{"formula": "ScTl2NaF6", "sg": "Fm-3m, No. 225", "xc": "r2SCAN+rVV10", "D_calc [g cm⁻³]": 6.37, "energy relative to the most stable decomposition products [meV per atom]": -42, "E_coh [eV atom⁻¹]": 4.68}
{"formula": "LaLu5Ru2Rh2", "sg": "P4mm", "xc": "r2SCAN", "D_calc [g cm⁻³]": 10.78, "energy relative to the most stable decomposition products [meV per atom]": 47, "E_coh [eV atom⁻¹]": 5.52, "density of states at the Fermi energy [per eV per atom]": 0.44}
{"formula": "NbNaS2", "sg": "P63/mmc, No. 194", "xc": "r2SCAN", "D_calc [g cm⁻³]": 4.18, "energy relative to the most stable decomposition products [meV per atom]": -53, "E_coh [eV atom⁻¹]": 4.79}
{"formula": "Pt2PaB2C", "sg": "I4/mmm, No. 139", "xc": "r2SCAN", "D_calc [g cm⁻³]": 14.19, "energy relative to the most stable decomposition products [meV per atom]": 61, "E_coh [eV atom⁻¹]": 6.91, "density of states at the Fermi energy [per eV per atom]": 0.46}
{"formula": "Ra3BaN4H4", "sg": "I4mm", "xc": "r2SCAN", "D_calc [g cm⁻³]": 6.45, "energy relative to the most stable decomposition products [meV per atom]": 2, "E_coh [eV atom⁻¹]": 3.54}
{"formula": "BiAcO2Se", "sg": "Amm2, No. 38", "xc": "r2SCAN", "D_calc [g cm⁻³]": 8.35, "energy relative to the most stable decomposition products [meV per atom]": 37, "E_coh [eV atom⁻¹]": 4.98}
{"formula": "Ru4Y8N3", "sg": "P4/mmm, No. 123", "xc": "r2SCAN+rVV10", "D_calc [g cm⁻³]": 7.05, "E_coh [eV atom⁻¹]": 6.04, "density of states at the Fermi energy [per eV per atom]": 0.43}
{"formula": "orthorhombic KH2AsO4", "observed": "KH2AsO4 (I-42d): density 2.867 g/cm³ (specific gravity)", "xc": "r2SCAN", "D_calc [g cm⁻³]": 2.86, "energy relative to the most stable decomposition products [meV per atom]": -30, "E_coh [eV atom⁻¹]": 3.94}
{"formula": "Zn4PtMg3Sr2", "sg": "P4mm, No. 99", "xc": "PBEsol", "D_calc [g cm⁻³]": 5.34, "density of states at the Fermi energy [per eV per atom]": 0.60}
{"formula": "ZnBaO2", "sg": "Cmcm, No. 63", "xc": "r2SCAN", "D_calc [g cm⁻³]": 5.27, "energy relative to the most stable decomposition products [meV per atom]": 193, "E_coh [eV atom⁻¹]": 4.37}
{"formula": "Be2ZnCl6", "sg": "Ccce, No. 68", "xc": "r2SCAN+rVV10", "D_calc [g cm⁻³]": 2.64, "energy relative to the most stable decomposition products [meV per atom]": 10, "E_coh [eV atom⁻¹]": 3.53}
{"formula": "TlGe3TeI5", "sg": "P3m1, No. 156", "xc": "optB86b-vdW", "D_calc [g cm⁻³]": 5.64, "energy relative to the most stable decomposition products [meV per atom]": 65}
{"formula": "ReW3B4", "sg": "Imm2, No. 44", "xc": "r2SCAN", "D_calc [g cm⁻³]": 15.82, "E_coh [eV atom⁻¹]": 7.32, "density of states at the Fermi energy [per eV per atom]": 0.375}
{"formula": "ThZnTeO6", "sg": "P312, No. 149", "xc": "r2SCAN", "D_calc [g cm⁻³]": 7.30, "energy relative to the most stable decomposition products [meV per atom]": -14, "E_coh [eV atom⁻¹]": 5.22}
{"formula": "Co2UPa", "sg": "P213, No. 198", "xc": "r2SCAN", "D_calc [g cm⁻³]": 15.19, "energy relative to the most stable decomposition products [meV per atom]": 18, "E_coh [eV atom⁻¹]": 5.47, "density of states at the Fermi energy [per eV per atom]": 0.89}
{"formula": "AcYCs2S4", "sg": "P2/m, No. 10", "xc": "PBEsol", "D_calc [g cm⁻³]": 4.77}